r2SCAN+rVV10 gives monoclinic La4N2SSb2 (C2/m) a per-atom electron population of the occupied La(5d) states of 1.7, a mean energy of the filled lanthanum 5d states measured from the Fermi level of -2.86 eV, a per-atom electron population of the occupied La(4f) states of 0.2, a mean energy of the filled lanthanum 4f states measured from the Fermi level of -2.07 eV, a per-atom electron population of the occupied Sb(5s) states of 1.6 and a mean energy of the filled antimony 5s states measured from the Fermi level of -8.99 eV.

r2SCAN+U predicts that Be3Mn4Si3O12Te (P-43n) has a per-atom electron population of the occupied Mn(3d) states of 5.2, a DOS-weighted average of E − E_VBM over occupied Mn 3d states of -2.45 eV, a per-atom electron population of the occupied Si(3p) states of 0.9, a DOS-weighted average of E − E_VBM over occupied Si 3p states of -5.43 eV, a per-atom electron population of the occupied O(2p) states of 5.2 and a DOS-weighted average of E − E_VBM over occupied O 2p states of -3.97 eV.

DFT-r2SCAN gives Cu2ZnGa (Fm-3m) a per-atom electron population of the occupied Ga(4p) states of 3.2 and a mean energy of the filled gallium 4p states measured from the Fermi level of -4.19 eV.

DFT-r2SCAN gives Au5Ge2Bi2 (C2/m) a per-atom electron population of the occupied Au(5d) states of 9.6, a mean energy of the filled gold 5d states measured from the Fermi level of -4.93 eV, a per-atom electron population of the occupied Ge(4s) states of 1.7, a mean energy of the filled germanium 4s states measured from the Fermi level of -8.57 eV, a per-atom electron population of the occupied Ge(4p) states of 2.9 and a mean energy of the filled germanium 4p states measured from the Fermi level of -3.85 eV.

DFT-r2SCAN predicts that tetragonal Mn2TiV (P4/mmm) has a per-atom electron population of the occupied Ti(3d) states of 3.0, a mean energy of the filled titanium 3d states measured from the Fermi level of -1.83 eV, a per-atom electron population of the occupied V(3d) states of 3.9, a mean energy of the filled vanadium 3d states measured from the Fermi level of -1.95 eV, a per-atom electron population of the occupied Mn(3d) states of 5.9 and a mean energy of the filled manganese 3d states measured from the Fermi level of -2.11 eV.

r2SCAN+U predicts that orthorhombic CuK2N6O12Pb (Fmmm) has a per-atom electron population of the occupied Cu(3d) states of 9.3, a DOS-weighted average of E − E_VBM over occupied Cu 3d states of -4.12 eV, a per-atom electron population of the occupied N(2p) states of 2.5, a DOS-weighted average of E − E_VBM over occupied N 2p states of -7.80 eV, a per-atom electron population of the occupied O(2p) states of 4.3 and a DOS-weighted average of E − E_VBM over occupied O 2p states of -4.89 eV.

DFT-r2SCAN predicts that orthorhombic Nb5Ta7 (Cmmm) has a per-atom electron population of the occupied Ta(5d) states of 4.0, a mean energy of the filled tantalum 5d states measured from the Fermi level of -1.70 eV, a per-atom electron population of the occupied Nb(4d) states of 4.3 and a mean energy of the filled niobium 4d states measured from the Fermi level of -1.66 eV.

DFT-r2SCAN predicts that tetragonal Ag3AuBa (I4mm) has a per-atom electron population of the occupied Ba(5p) states of 6.0, a mean energy of the filled barium 5p states measured from the Fermi level of -14.02 eV, a per-atom electron population of the occupied Ag(4d) states of 9.9, a mean energy of the filled silver 4d states measured from the Fermi level of -4.76 eV, a per-atom electron population of the occupied Au(5d) states of 9.8 and a mean energy of the filled gold 5d states measured from the Fermi level of -4.49 eV.

DFT-r2SCAN predicts that orthorhombic Ga3La2Ni (Fmmm) has a per-atom electron population of the occupied La(5d) states of 2.0, a mean energy of the filled lanthanum 5d states measured from the Fermi level of -1.92 eV, a per-atom electron population of the occupied La(4f) states of 0.1, a mean energy of the filled lanthanum 4f states measured from the Fermi level of -1.22 eV, a per-atom electron population of the occupied Ni(3d) states of 8.9 and a mean energy of the filled nickel 3d states measured from the Fermi level of -1.62 eV.

DFT-r2SCAN gives La2Pd4Sn3Bi (P-4m2) a per-atom electron population of the occupied La(5d) states of 2.0, a mean energy of the filled lanthanum 5d states measured from the Fermi level of -2.13 eV, a per-atom electron population of the occupied La(4f) states of 0.2, a mean energy of the filled lanthanum 4f states measured from the Fermi level of -1.66 eV, a per-atom electron population of the occupied Pd(4d) states of 9.3 and a mean energy of the filled palladium 4d states measured from the Fermi level of -3.27 eV.

r2SCAN+rVV10 predicts that monoclinic La3SnTe2 (C2/c) has a per-atom electron population of the occupied Sn(5p) states of 3.0, a mean energy of the filled tin 5p states measured from the Fermi level of -1.45 eV, a per-atom electron population of the occupied Te(5s) states of 1.6, a mean energy of the filled tellurium 5s states measured from the Fermi level of -12.02 eV, a per-atom electron population of the occupied Te(5p) states of 4.4 and a mean energy of the filled tellurium 5p states measured from the Fermi level of -3.75 eV.

DFT-r2SCAN gives hexagonal Ag3Y7 (P63mc) a per-atom electron population of the occupied Y(4d) states of 2.0, a mean energy of the filled yttrium 4d states measured from the Fermi level of -1.18 eV, a per-atom electron population of the occupied Ag(4d) states of 9.7 and a mean energy of the filled silver 4d states measured from the Fermi level of -5.46 eV.